Simulation summary

compound  space group  case  theory  remark  result
Bi1 Cu1 Zn1  F-43m, No. 216  neutral zinc antisite on the bismuth site (Zn_Bi), supercell size: 24 atoms, reference: pure elements  LDA  doubtful: it includes the strain energy of another functional's geometry  formation energy 0.44 eV
Al3 Ba1 Ga1 O7  P63, No. 173  -  GGA-PBEsol  -  volume per atom 11.9 Å³ per atom